formula & space group & method & result \\
\hline
TiMnO4 & P21/c & PBEsol+DMFT & theoretical band gap 1.7 eV \\
Hg$_{4}$Ba$_{3}$Ge$_{2}$ & #12 & MVS & density of states within about 0.2 eV of the Fermi level 0.430 states/eV per atom \\
Ti3Au2In & P4/mmm & PET-OMat-S (machine-learned potential) & energy of formation -0.3 eV per atom \\
Pt$_{2}$SnVS$_{8}$ & #156 & optPBE-vdW & volume 21 Å³ per atom \\